First-principles data

[LDA] palladium nickel selenide (Pd3NiSe8) (space group No. 12), Cl_Se center (site 2 of 3), 1 in every 24 substituted (remark: doubtful: it includes the strain energy of another functional's geometry): substitution energy = -0.28 eV
[r2SCAN] Ga7AlN6P2 (space group No. 6): a = 5.455 Å, unit cell dimension b = 6.661 Å, c-axis length = 5.826 Å
[BEEF-vdW] ScBiGa4Al2N8 (space group No. 6): onset of the high-absorption region (α ≥ 10/μm) = 1.925 eV, 589 nm reflectivity = 24.51 %, real refractive index (589 nm) = 2.790, extinction coefficient at 589 nm = 0.647, real refractive index (193 nm) = 2.067, extinction coefficient at 193 nm = 1.917
[PBEsol] In4SbSe3 (space group I4/mmm), neutral Sb-on-Se antisite (site 2 of 2), 32-atom cell: density of electronic states g(E) within roughly 0.4 eV on either side of the Fermi level = 0.311 states/eV per atom